Task: estimate the PBEsol result for orthorhombic Fe2InPb (Imm2).
Answer: alloy formation enthalpy from the P6/mmm parent compounds FeIn and FePb -39.69 meV atom⁻¹, Hill-averaged Poisson ratio 0.261, polycrystalline P-wave velocity 4.167 km/s, S-wave velocity of the polycrystalline material 2.370 km/s and elastic-constant Debye temperature T_D 299.4 K